* amorphous InGaZnO4 (cooled at 270 K/ps), Zn atom (bonded to 4 O; 2.71 Å from the defect) at interstitial H (charge -1; as a hydroxyl; nearest metals Ga at 2.5 Å, Zn at 2.6 Å, Zn at 2.7 Å, In at 2.7 Å and Zn at 2.8 Å): LAK on r²SCAN geometries (remark: such values missed their lab check; a learned potential made the glass; it may ionize in a larger cell; metals trap two of the electrons, and in HSE06 such forms are almost never as stable as charge +1; includes a lasting rearrangement of the glass) nuclear quadrupole coupling constant C_Q of ⁶⁷Zn 20.0 MHz